Calculated properties

reaction Ti(N(CH3)2)2Cl2* → Ti(N(CH3)2)2Cl* + Cl* on Si-terminated C49-TiSi2(021) (axes a < c < b); r2SCAN+rVV10//rev-vdW-DF2 (remark: this method puts whole depositions too far uphill); reaction energy relative to isolated adsorbed species, without coadsorbate interactions: -0.47 eV
substitutional Mn on the Pt site in freestanding 1T-PtSe2 monolayer; HSE06 (remark: may be a broken-symmetry spin state; such sites, shapes and spins missed their lab check); net spin polarization N_↑ − N_↓ in the +1 charge state: 2 μB
regular Si-N bond at the nitrogen-treated SiO2/4H-SiC interface, polar faces, 1.6 Å into the amorphous SiO2 from interface 1, the Si face, (0001), of 4H-SiC against nitrided SiO2, total charge 0, reaction: Si-N + H2O → Si-OH + H-N; r2SCAN + harmonic transition-state theory (remark: one path at one site in one model; may include a change elsewhere in the stack; only H's modes are counted; no tunnelling; not checked against measurements); hydrogen/deuterium rate ratio of the forward reaction at 125 °C: 3.6; hydrogen/deuterium rate ratio of the forward reaction at 400 °C: 2.3; reverse H/D kinetic isotope effect at 125 °C: 3.1; reverse H/D kinetic isotope effect at 400 °C: 2.1
reaction Ir(MeCp)(chd)(g) + 6 NH3(g) → Ir(s) + C6H6(g) + 6 HCN(g) + 21/2 H2(g), chd: 1,3-cyclohexadiene; CCSD(T) with measured sublimation enthalpies; Δ_rH(298 K): 9.83 eV
gaseous Si(NHSiMe3), name: (trimethylsilylamido)silicon; binary-encounter-Bethe (BEB) theory on G0W0 levels//ωB97X-D3(BJ) (remark: not checked against measurements); total electron impact ionisation cross-section at 8 eV: 0.390 Å²; total electron impact ionisation cross-section at 10 eV: 0.927 Å²; total electron impact ionisation cross-section at 12 eV: 1.93 Å²; total electron impact ionisation cross-section at 15 eV: 4.15 Å²; total electron impact ionisation cross-section at 20 eV: 8.76 Å²; total electron impact ionisation cross-section at 30 eV: 14.8 Å²
4H-SiC(000-1) with one H per top C atom, after an uptake of 2.0 H nm⁻², reaction H(g) → H(surface), 0.98 nm² cell; HSE06//r2SCAN+rVV10 (remark: r2SCAN+rVV10 missed its lab check on metals; a rebuilt layer, which a real surface needn't reach; on the hexagonally stacked one of this polytype's two terraces); coverage-averaged reaction energy, 0 → this coverage: -1.91 eV
C on O's site with added H near the interface of amorphous HfO2 on amorphous InGaZn4O7, 6.2 Å into the amorphous InGaZn4O7 from interface 1; r²SCAN (remark: one site in one model; includes a wider rearrangement of the stack; an unsure charge correction; not checked against measurements); energy required to remove the H atom to a free neutral atom at fixed defect charge +5: 3.52 eV; energy required to remove the H atom to a free neutral atom at fixed defect charge +4: 0.84 eV; E_b(H) at E_F = E_V of a-InGaZn4O7 (vs. free H atom, E_b > 0 means bound): 4.22 eV; hydrogen binding energy (positive when bound, relative to the free atom) for a midgap Fermi level in amorphous InGaZn4O7: 3.56 eV; binding energy of H relative to a free H atom (positive if bound), Fermi level at the CBM of amorphous InGaZn4O7: 2.90 eV
Al7BN8 (Cm), Sc on Al's site, an ordered alloy, on the 4b site with 4 N neighbours at a mean 1.90 Å; DD-RSH-CAM (remark: less sure for a partly filled d or f shell; a charge may not be stable; the carriers may be the host's own); trap level E_t − E_v (-2/-4): 5.79 eV; trap depth E_c − E_t (-2/-4): 0.11 eV
SiCl3(a) → SiCl2(a) + Cl(a) on Si-terminated NiSi2(111) predosed to a coverage of 7.8 O atoms/nm², 1.15 nm² cell; harmonic transition-state theory on RPBE//rev-vdW-DF2 (remark: the surface itself rearranges; the layer rearranges into a lower form than its reference; the layer has a lower arrangement that the search missed; counts from the reactant's rearranged layer; the search may have missed a lower arrangement of the layer; may include a further rebuilding of the surface; may be too fast, as any rise to the separated fragments isn't counted); decadic logarithm of the forward rate coefficient in s⁻¹ at 200 °C: 10.0; decadic logarithm of the forward rate coefficient in s⁻¹ at 300 °C: 10.4; decadic logarithm of the forward rate coefficient in s⁻¹ at 400 °C: 10.7
amorphous In-Ga oxide (In:Ga = 3:1), O atom (bonded to 3 In; 3.81 Å from the defect) at an O vacancy holding one H (charge +1; as H on metal; the missing O was bonded to 4 In; nearest metals In at 2.0 Å, In at 2.2 Å, In at 2.4 Å, In at 2.6 Å and In at 3.3 Å); LAK on r2SCAN geometries (remark: such values missed their lab check; a learned potential made the glass); ¹⁷O C_Q: 4.26 MHz
the product complex of the gas-phase ligand exchange WBr5 + Al(C2H5)3 → W(C2H5)Br4 + Al(C2H5)2Br, doublet; PBE0-D3(BJ)//ωB97X-D3(BJ) (remark: not checked against measurements; strong spin-orbit coupling is left out); ΔH_298 with respect to the isolated reactants: -167.0 kJ mol⁻¹
rutile germanium dioxide (P4_2/mnm), Pd at the Ge position, net spin 0 μB at charge 0 and 1 μB at charge -1; r²SCAN; offset ΔQ of the potential energy curve minima for charge states 0 and -1: 1.12 amu^½ Å; peak atomic displacement for the 0/-1 charge-state pair: 0.12 angstrom